r2SCAN+D3(BJ) gives Li2CdSiSe2STe (Cm, #8) (remark: doubtful: it includes the strain energy of another functional's geometry) a mixing enthalpy with respect to Cm Li2CdSiSe3Te and Cm Li2CdSiS3Te of -3.079 meV atom⁻¹.